- vitreous CaMgSi₂O₆, one He atom, at one cell's lowest site, centred 2.6 Å from the nearest atom of the undisturbed glass, closest contact He to O 2.63 Å: PBE0-D3(BJ) on r²SCAN+rVV10 geometries (remark: not checked against measurements; a learned potential made the glass) E(host + dissolved gas) − E(host) − E(free gas) 0.10 eV
- (101) surface of α-cristobalite SiO₂ with 4.9 Q³ silanols per nm², reaction O-SiH3* + MeOH → O-SiH2(OMe)* + H2 (co-reactant's ligand exchange; following O-H* + SiH3(NiPr2) → O-SiH3* + HNiPr2; the grafted Si is bonded to one O of the surface), 1.63 nm² cell: r²SCAN+rVV10 (remark: not checked against measurements) adsorption energy E_ads of the reactant (negative = exothermic) -0.81 eV, reaction energy from separated reactants to separated products -1.33 eV, pre-desorption reaction energy E_rxn (vs. separated reactants) -1.38 eV, ΔE_des (gaseous product) 0.06 eV
- Se substituted for the threefold N of a dangling bond backed by two Al and one Ga, near the interface of Si₃N₄ with the polar faces of Al₀.₂₅Ga₀.₇₅N, 1.0 Å into the Al0.25Ga0.75N from interface 2, the N face, (000-1), of Al0.25Ga0.75N against Si3N4: TASK (remark: one site in one model; a metastable level in HSE06; the carrier is trapped on other atoms nearby; its depth differs with its charge; the same calculation in HSE06 missed its lab check) +1/0 trap level above the Al₀.₂₅Ga₀.₇₅N valence band edge 0.68 eV
- indium zinc oxide (amorphous, 1 In per 3 Zn), O atom (bonded to 2 In and 2 Zn at 1.96 to 2.28 Å), defect-free, quenched sample 7: r²SCAN (remark: such values missed their lab check; a learned potential made the glass) ¹⁷O NMR quadrupolar coupling parameter C_Q 3.03 MHz, electric-field-gradient (EFG) asymmetry η 0.78